## Mg2Pt9Ni (P4/mmm)
PET-OMat-S (machine-learned potential) results
c$_{44}$: 91.64 GPa
Poisson's ratio ν$_H$ in the Hill approximation: 0.333
polycrystalline longitudinal elastic wave velocity v$_l$: 4.112 km s⁻¹
transverse elastic wave velocity in the polycrystal: 2.059 km s⁻¹
Debye temperature from elastic constants: 277.8 K

## In$_5$Al$_2$Sb$_7$ (I-4m2, no. 119)
PET-OMat-S (machine-learned potential) results
c$_{44}$: 26.70 GPa
Poisson's ratio ν$_H$ in the Hill approximation: 0.292
theoretical Vickers hardness (H$_v$, empirical model): 2.962 GPa
polycrystalline longitudinal elastic wave velocity v$_l$: 3.628 km s⁻¹
transverse elastic wave velocity in the polycrystal: 1.966 km s⁻¹
Debye temperature from elastic constants: 200.4 K

## NbS (I41md)
GFN1-xTB (tight binding) results
remark: doubtful: it relaxed to a cell whose proportions differ from the given one's by over 8%
c$_{44}$: 28.60 GPa

## Ti$_2$FeNi$_9$ (P4/mmm, no. 123)
PET-OMat-S (machine-learned potential) results
c$_{44}$: 125.3 GPa
Poisson's ratio ν$_H$ in the Hill approximation: 0.288
polycrystalline longitudinal elastic wave velocity v$_l$: 6.175 km s⁻¹
transverse elastic wave velocity in the polycrystal: 3.371 km s⁻¹
Debye temperature from elastic constants: 496.3 K

## FeCo$_9$Pd$_2$ (P3m1, no. 156), lattice fixed to that of FeCo$_9$Ni$_2$
EAM (force field) results
c$_{44}$: 59.59 GPa
Poisson's ratio ν$_H$ in the Hill approximation: 0.369
polycrystalline longitudinal elastic wave velocity v$_l$: 5.756 km s⁻¹
transverse elastic wave velocity in the polycrystal: 2.623 km s⁻¹
Debye temperature from elastic constants: 394.4 K

## ZnSc$_2$GeN$_4$ (I-42m, no. 121)
MACE-MPA-0+D3(BJ) (machine-learned potential) results
c$_{44}$: 51.96 GPa
Poisson's ratio ν$_H$ in the Hill approximation: 0.349
polycrystalline longitudinal elastic wave velocity v$_l$: 6.114 km s⁻¹
transverse elastic wave velocity in the polycrystal: 2.942 km s⁻¹
Debye temperature from elastic constants: 421.5 K

## V$_2$CrCo$_9$ (P4/mmm, no. 123)
MACE-MPA-0 (machine-learned potential) results
c$_{44}$: 156.5 GPa
Poisson's ratio ν$_H$ in the Hill approximation: 0.265
polycrystalline longitudinal elastic wave velocity v$_l$: 6.624 km s⁻¹
transverse elastic wave velocity in the polycrystal: 3.745 km s⁻¹
Debye temperature from elastic constants: 558.0 K

## Ti$_5$In$_4$Si (P4/mmm, no. 123)
MACE-MPA-0 (machine-learned potential) results
c$_{44}$: 79.04 GPa
Poisson's ratio ν$_H$ in the Hill approximation: 0.296
polycrystalline longitudinal elastic wave velocity v$_l$: 5.010 km s⁻¹
transverse elastic wave velocity in the polycrystal: 2.697 km s⁻¹
Debye temperature from elastic constants: 340.7 K

## NbRu$_2$Al (P4/mmm, no. 123)
MACE-MPA-0 (machine-learned potential) results
c$_{44}$: 107.3 GPa
Poisson's ratio ν$_H$ in the Hill approximation: 0.304
polycrystalline longitudinal elastic wave velocity v$_l$: 6.846 km s⁻¹
transverse elastic wave velocity in the polycrystal: 3.631 km s⁻¹
Debye temperature from elastic constants: 490.4 K

## LaRu2GeSi (I4mm)
PET-MAD-S 1.6 (machine-learned potential) results
c$_{44}$: 47.07 GPa
Poisson's ratio ν$_H$ in the Hill approximation: 0.296
polycrystalline longitudinal elastic wave velocity v$_l$: 4.358 km s⁻¹
transverse elastic wave velocity in the polycrystal: 2.347 km s⁻¹
Debye temperature from elastic constants: 295.3 K

## Ce2Pd4CuGa3 (P-4m2)
PET-OMat-S (machine-learned potential) results
c$_{44}$: 33.88 GPa
Poisson's ratio ν$_H$ in the Hill approximation: 0.402

## Sr$_2$Co$_3$Sb$_4$ (P-4m2, no. 115)
PET-OMat-S (machine-learned potential) results
c$_{44}$: 34.43 GPa
Poisson's ratio ν$_H$ in the Hill approximation: 0.262
polycrystalline longitudinal elastic wave velocity v$_l$: 4.018 km s⁻¹
transverse elastic wave velocity in the polycrystal: 2.282 km s⁻¹
Debye temperature from elastic constants: 264.3 K

## FeCu$_7$ (I4/mmm, no. 139)
EAM (force field) results
c$_{44}$: 74.52 GPa
Poisson's ratio ν$_H$ in the Hill approximation: 0.354
polycrystalline longitudinal elastic wave velocity v$_l$: 4.694 km s⁻¹
transverse elastic wave velocity in the polycrystal: 2.229 km s⁻¹
Debye temperature from elastic constants: 327.4 K

## Rh4AuSn3 (P4/mmm)
PET-OMat-S (machine-learned potential) results
c$_{44}$: 55.50 GPa
Poisson's ratio ν$_H$ in the Hill approximation: 0.370
polycrystalline longitudinal elastic wave velocity v$_l$: 4.234 km s⁻¹
transverse elastic wave velocity in the polycrystal: 1.922 km s⁻¹
Debye temperature from elastic constants: 251.2 K

## RuGa$_2$Al$_6$ (P-62m, no. 189)
MACE-MPA-0 (machine-learned potential) results
c$_{44}$: 28.33 GPa
Poisson's ratio ν$_H$ in the Hill approximation: 0.367
polycrystalline longitudinal elastic wave velocity v$_l$: 5.254 km s⁻¹
transverse elastic wave velocity in the polycrystal: 2.407 km s⁻¹
Debye temperature from elastic constants: 320.9 K

## MnAl6Pb2 (P-62m)
MACE-MPA-0 (machine-learned potential) results
remark: doubtful: it relaxed to a cell whose proportions differ from the given one's by over 8%
c$_{44}$: 16.83 GPa
Poisson's ratio ν$_H$ in the Hill approximation: 0.406
polycrystalline longitudinal elastic wave velocity v$_l$: 3.449 km s⁻¹
transverse elastic wave velocity in the polycrystal: 1.373 km s⁻¹
Debye temperature from elastic constants: 171.8 K

## NaScSn2O6 (R3)
SevenNet-l3i5+D3(BJ) (machine-learned potential) results
c$_{44}$: 68.75 GPa
Poisson's ratio ν$_H$ in the Hill approximation: 0.295
polycrystalline longitudinal elastic wave velocity v$_l$: 6.515 km s⁻¹
transverse elastic wave velocity in the polycrystal: 3.512 km s⁻¹
Debye temperature from elastic constants: 506.4 K

## Hf$_3$Ru$_4$Zn (R-3m, no. 166)
PET-OMat-S (machine-learned potential) results
c$_{44}$: 76.29 GPa
Poisson's ratio ν$_H$ in the Hill approximation: 0.317
polycrystalline longitudinal elastic wave velocity v$_l$: 4.762 km s⁻¹
transverse elastic wave velocity in the polycrystal: 2.465 km s⁻¹
Debye temperature from elastic constants: 324.8 K

## YWO$_4$ (I4$_1$/a, no. 88)
PET-MAD-S 1.6 (machine-learned potential) results
c$_{44}$: 51.10 GPa
Poisson's ratio ν$_H$ in the Hill approximation: 0.404
polycrystalline longitudinal elastic wave velocity v$_l$: 5.116 km s⁻¹
transverse elastic wave velocity in the polycrystal: 2.056 km s⁻¹
Debye temperature from elastic constants: 298.3 K

## Cu$_2$In$_2$SnSb (R3m, no. 160)
MACE-MPA-0 (machine-learned potential) results
c$_{44}$: 16.03 GPa
Poisson's ratio ν$_H$ in the Hill approximation: 0.387
polycrystalline longitudinal elastic wave velocity v$_l$: 3.178 km s⁻¹
transverse elastic wave velocity in the polycrystal: 1.363 km s⁻¹
Debye temperature from elastic constants: 161.3 K

## Mn$_4$GeTe$_5$ (R-3m, no. 166)
PET-OMat-S (machine-learned potential) results
remark: not the ground state
c$_{44}$: 31.66 GPa
Poisson's ratio ν$_H$ in the Hill approximation: 0.259
polycrystalline longitudinal elastic wave velocity v$_l$: 3.516 km s⁻¹
transverse elastic wave velocity in the polycrystal: 2.005 km s⁻¹
Debye temperature from elastic constants: 227.3 K

## V$_3$MoC$_4$ (P4/mmm, no. 123), lattice fixed to that of V$_3$CrC$_4$
MACE-MPA-0 (machine-learned potential) results
c$_{44}$: 162.8 GPa
Poisson's ratio ν$_H$ in the Hill approximation: 0.285
polycrystalline longitudinal elastic wave velocity v$_l$: 10.29 km s⁻¹
transverse elastic wave velocity in the polycrystal: 5.647 km s⁻¹
Debye temperature from elastic constants: 908.8 K

## Ti$_4$AlSn (P-6m2, no. 187)
SevenNet-0 (machine-learned potential) results
c$_{44}$: 17.36 GPa
Poisson's ratio ν$_H$ in the Hill approximation: 0.418
polycrystalline longitudinal elastic wave velocity v$_l$: 5.093 km s⁻¹
transverse elastic wave velocity in the polycrystal: 1.908 km s⁻¹
Debye temperature from elastic constants: 248.0 K

## SrMg$_2$InGe (I4mm, no. 107)
PET-OMat-S (machine-learned potential) results
c$_{44}$: 30.62 GPa
Poisson's ratio ν$_H$ in the Hill approximation: 0.223
polycrystalline longitudinal elastic wave velocity v$_l$: 4.219 km s⁻¹
transverse elastic wave velocity in the polycrystal: 2.519 km s⁻¹
Debye temperature from elastic constants: 279.8 K

## TiNiCo2 (P4/mmm)
SevenNet-l3i5 (machine-learned potential) results
remark: doubtful: it relaxed to a cell whose proportions differ from the given one's by over 8%
c$_{44}$: 87.31 GPa
Poisson's ratio ν$_H$ in the Hill approximation: 0.338
polycrystalline longitudinal elastic wave velocity v$_l$: 5.674 km s⁻¹
transverse elastic wave velocity in the polycrystal: 2.809 km s⁻¹
Debye temperature from elastic constants: 414.2 K

## Mg$_3$Rh$_4$Ga (P4/mmm, no. 123)
r2SCAN meta-GGA results
c$_{44}$: 84.29 GPa
Poisson's ratio ν$_H$ in the Hill approximation: 0.275
polycrystalline longitudinal elastic wave velocity v$_l$: 5.538 km s⁻¹
transverse elastic wave velocity in the polycrystal: 3.085 km s⁻¹
Debye temperature from elastic constants: 420.5 K

## Ta$_4$OsFe$_3$ (P4/mmm, no. 123)
PET-OMat-S (machine-learned potential) results
c$_{44}$: 79.75 GPa
Poisson's ratio ν$_H$ in the Hill approximation: 0.356
polycrystalline longitudinal elastic wave velocity v$_l$: 4.627 km s⁻¹
transverse elastic wave velocity in the polycrystal: 2.190 km s⁻¹
Debye temperature from elastic constants: 297.5 K

## Li$_2$RaTiSe$_4$ (I-42m, no. 121)
PET-MAD-S 1.6 (machine-learned potential) results
c$_{44}$: 13.68 GPa
Poisson's ratio ν$_H$ in the Hill approximation: 0.343
polycrystalline longitudinal elastic wave velocity v$_l$: 3.461 km s⁻¹
transverse elastic wave velocity in the polycrystal: 1.693 km s⁻¹
Debye temperature from elastic constants: 187.1 K

## Zr$_3$Ir$_2$RhGa$_3$ (P-62m, no. 189)
PET-MAD-S 1.6 (machine-learned potential) results
remark: doubtful: it relaxed to a cell whose proportions differ from the given one's by over 8%
c$_{44}$: 95.01 GPa
Poisson's ratio ν$_H$ in the Hill approximation: 0.307
polycrystalline longitudinal elastic wave velocity v$_l$: 4.909 km s⁻¹
transverse elastic wave velocity in the polycrystal: 2.592 km s⁻¹
Debye temperature from elastic constants: 336.1 K

## MgGa2SiN4 (I-42m)
SevenNet-0 (machine-learned potential) results
c$_{44}$: 136.7 GPa
Poisson's ratio ν$_H$ in the Hill approximation: 0.284
polycrystalline longitudinal elastic wave velocity v$_l$: 8.034 km s⁻¹
transverse elastic wave velocity in the polycrystal: 4.411 km s⁻¹
Debye temperature from elastic constants: 654.0 K

## SrPd$_3$Cu$_2$ (P6/mmm, no. 191)
PET-OMat-S (machine-learned potential) results
c$_{44}$: 44.56 GPa
Poisson's ratio ν$_H$ in the Hill approximation: 0.300
polycrystalline longitudinal elastic wave velocity v$_l$: 4.316 km s⁻¹
transverse elastic wave velocity in the polycrystal: 2.305 km s⁻¹
Debye temperature from elastic constants: 293.0 K

## Be$_4$MgTe$_5$ (I-4m2, no. 119)
GFN1-xTB (tight binding) results
c$_{44}$: 58.35 GPa
Poisson's ratio ν$_H$ in the Hill approximation: 0.265
polycrystalline longitudinal elastic wave velocity v$_l$: 5.378 km s⁻¹
transverse elastic wave velocity in the polycrystal: 3.043 km s⁻¹
Debye temperature from elastic constants: 357.7 K